Ti2Rh4Ni2B (space group I4/mmm, tetragonal) (under uniaxial strain of +2% in the [110] direction) was studied in HSE06 hybrid DFT, where its calculated band gap equals 0.0 eV.

CsTlMnCl4Br2 (space group I-4m2) was studied in TASK, where its calculated band gap equals 0.9 eV.